crystal & symmetry & system & method & remark & result \\
\hline
Ba5Ge2N6 & C2/c & K on Ba's site & the study of a defect (r2SCAN, against HSE06's band edges) & - & defect formation energy at mid-gap under the most favorable growth conditions 1.34 eV \\
yttrium magnesium sulfide Y₂MgS₄ & Pnma, no. 62 & - & PBEsol, at the ground state's structure & - & predicted Ce³⁺ 5d level position below the host CBM 0.48 eV \\
σ-nickel pyrophosphate & - & - & r2SCAN+U & - & E_form -2.10 eV/atom \\
Nb-Rh-Al compound NbRh₃Al₂ & P-3m1, no. 164 & (0001) surface & the study of adsorption in HSE06 (starting from r2SCAN's structures) & - & S adsorption energy (HSE06) -0.945 eV \\
ErZr3Ir2 & Pmc21 & - & r2SCAN & 4f moments left out & magnetic moment 0.00 μB/atom \\
calcium aluminum silicide Ca₂Al₃Si & P6/mmm, no. 191 & - & r2SCAN & - & E_form -0.35 eV/atom \\
wurtzite zinc selenide & - & substitutional As on the Se site (As(Se)) & the study of a defect (r2SCAN, against HSE06's band edges, with one trapped carrier's self-interaction removed) & - & defect formation energy at mid-gap under the most favorable growth conditions 0.47 eV \\
calcium zirconium oxide Ca₂Zr₃O₈ & C2/m, no. 12 & interstitial Zn atom (Znᵢ) & r2SCAN & - & binding energy of a single interstitial Zn atom -3.09 eV; insertion voltage for a single Zn atom -1.55 V; change in cell volume induced by one extra zinc atom 11.9 Å^3; net spin moment change of the simulation cell after inserting one zinc atom 0.00 Bohr magnetons \\